DFT results

- chalcopyrite MgSnAs2 in I-42d, holes: r²SCAN with spin–orbit coupling (remark: The undoped crystal's own electrons and holes change the coefficient by 10 μV/K or more up to 10¹⁸ per cm³ at 900 K, and the second set's often at heavier doping and lower temperature too. Those values hang on the gap, and on giving electrons and holes the same relaxation time. r2SCAN usually makes a gap too narrow. HSE06 gives these bands a gap of 1.25 eV) maximum power factor divided by relaxation time at 300 K with a Seebeck coefficient magnitude of at least 100 μV/K 7.9 ×10¹⁰ W/(m K² s), maximum power factor divided by relaxation time at 600 K with a Seebeck coefficient magnitude of at least 100 μV/K 30 ×10¹⁰ W/(m K² s)
- VO$_2$(A) in P4/ncc, No. 130, 600 K: r²SCAN+U cubic-to-harmonic force ratio in percent at classical thermal displacements 23, four-phonon share of heat-carrying phonon scattering in per cent 11
- beta-Ag$_2$MoO$_4$, n-type carriers: r²SCAN with spin–orbit coupling Seebeck coefficient S at T = 600 K and doping concentration 1e+18 cm⁻³ -607 uV/K, Seebeck coefficient S at T = 600 K and doping concentration 1e+19 cm⁻³ -411 uV/K, Seebeck coefficient S at T = 600 K and doping concentration 1e+20 cm⁻³ -230 uV/K, Seebeck coefficient S at T = 600 K and doping concentration 1e+21 cm⁻³ -122 uV/K
- ordered Ga$_{0.875}$Al$_{0.125}$As in F$\bar{4}$3m, No. 216, hole carriers: HSE06 with spin–orbit coupling Seebeck coefficient S at T = 900 K and doping concentration 1e+18 cm⁻³ 625 uV/K, Seebeck coefficient S at T = 900 K and doping concentration 1e+19 cm⁻³ 428 uV/K, Seebeck coefficient S at T = 900 K and doping concentration 1e+20 cm⁻³ 243 uV/K, Seebeck coefficient S at T = 900 K and doping concentration 1e+21 cm⁻³ 103 uV/K
- BiGaCr$_2$S$_6$ in P2$_1$/m, No. 11, 600 K: r2SCAN median MFP of heat-carrying phonons 15 nm, median v$_g$ (heat carriers) 2.0 km s⁻¹, median lifetime of heat-carrying phonons 6.6 ps
- ZrP2O7 in Pnnm, holes: r²SCAN with spin–orbit coupling Seebeck coefficient S at T = 300 K and doping concentration 1e+18 cm⁻³ 650 uV/K, Seebeck coefficient S at T = 300 K and doping concentration 1e+19 cm⁻³ 453 uV/K, Seebeck coefficient S at T = 300 K and doping concentration 1e+20 cm⁻³ 262 uV/K, Seebeck coefficient S at T = 300 K and doping concentration 1e+21 cm⁻³ 109 uV/K
- BaZr(BO$_3$)$_2$ in R$\bar{3}$c, No. 167, 300 K: r2SCAN a-axis lattice thermal conductivity 2.1 W m⁻¹ K⁻¹, phonon thermal conductivity along b 2.1 W m⁻¹ K⁻¹, κ$_{ph}$ ∥ c 1.6 W m⁻¹ K⁻¹
- ordered GeSe$_{0.5}$S$_{0.5}$ in R3m, No. 160: r²SCAN+rVV10 mean vibrational wavenumber of the Ge sublattice 136 1/cm, mean vibrational wavenumber of the Se sublattice 142 1/cm, mean vibrational wavenumber of the S sublattice 215 1/cm
- RbOH·H$_2$O in Cmc2$_1$, No. 36, n-type carriers: r²SCAN with spin–orbit coupling Seebeck coefficient S at T = 300 K and doping concentration 1e+18 cm⁻³ -391 uV/K, Seebeck coefficient S at T = 300 K and doping concentration 1e+19 cm⁻³ -202 uV/K, Seebeck coefficient S at T = 300 K and doping concentration 1e+20 cm⁻³ -62 uV/K
- cubic antiperovskite Sr$_3$SnO: HSE06 with spin–orbit coupling undoped electrical conductivity over relaxation time at 300 K 0.90 ×10¹⁸ per Ω m s, undoped electrical conductivity over relaxation time at 600 K 2.2 ×10¹⁸ per Ω m s, undoped electrical conductivity over relaxation time at 900 K 4.0 ×10¹⁸ per Ω m s
- IrIn$_3$ in Pnma, No. 62: r2SCAN Ir root mean square displacement (1D RMSD) at 298 K 0.075 Å, In root mean square displacement (1D RMSD) at 298 K 0.095 Å
- EuGe2-type CaSi$_2$, hole carriers: r²SCAN with spin–orbit coupling (remark: The undoped crystal's own electrons and holes change the coefficient by 10 μV/K or more up to 10²¹ per cm³ at 300 K, up to 10²¹ at 600 K and up to 10²¹ at 900 K, and the second set's often at heavier doping and lower temperature too. Those values, of which some even have their sign reversed, hang on the overlap, and on giving electrons and holes the same relaxation time. r2SCAN can close a real gap) Seebeck coefficient S at T = 300 K and doping concentration 1e+18 cm⁻³ -11 uV/K, Seebeck coefficient S at T = 300 K and doping concentration 1e+19 cm⁻³ -11 uV/K, Seebeck coefficient S at T = 300 K and doping concentration 1e+20 cm⁻³ -11 uV/K, Seebeck coefficient S at T = 300 K and doping concentration 1e+21 cm⁻³ -9 uV/K